Compound, Symmetry, System, Method, Remark, (+1/0) charge transition level above the VBM [eV], (+1/0) charge transition level below the CBM [eV]
AuGeAs, #5, Va_As center, r2SCAN with HSE06 band edges, further charges may be stable, 0.45, 0.00